Simulation summary

Co3 Ga2 La1 (space group P6/mmm, No. 191); r²SCAN; density: 7.97 g/cm³; energy above competing phases: 176 meV/atom; cohesive energy: 4.20 eV/atom; states at Fermi level: 0.52 per eV per atom
As2 Cr1 O7 (space group P1, No. 1), element: Li; r2SCAN+U; mean binding energy of Li in the voids: 5.00 eV per atom; mean voltage on filling with Li: 5.00 V; swelling on filling with Li: 5.1 %; Li atoms taken up per formula unit: 1; energy above rivals once filled with Li: -14 meV per atom